Ni$_7$O$_8$ [C2/m]
functional: r2SCAN+U
formation energy from the elements: -1.13 eV atom⁻¹

TaPd$_2$Pt [I4/mmm], (114) face
functional: r²SCAN
work function φ: 4.68 eV

Mg$_3$ZnO$_2$(NO$_3$)(OH)$_3$ [P2$_1$]
functional: r2SCAN+rVV10
formation energy from the elements: -1.74 eV atom⁻¹

HfTiN2 [P63/mmc], (10-12) surface
functional: r²SCAN
work function φ: 3.86 eV

Li$_2$MnF$_4$ [Pmmn]
functional: r2SCAN+U, an upper bound
E$_{nonpolar}$ − E$_{polar}$: 0.0 meV/atom
barrier height ΔE for switching the polarization from +P to −P: 0.0 meV/atom

Be$_2$VN$_3$ [Cc]
functional: r²SCAN
ρ: 3.57 g/cc
cohesive energy E$_c$: 5.52 eV atom⁻¹

Tl$_3$AsSe$_3$ [R3m]
functional: HSE
calculated band gap: 1.30 eV
experiment: band gap 1.3 eV

CdInGaSnN$_4$ [Pc]
functional: r2SCAN with the gap of HSE06, with independent particles
extinction coefficient k of the film at 193 nm: 1.16
193 nm refractive index (RI) of the film: 2.32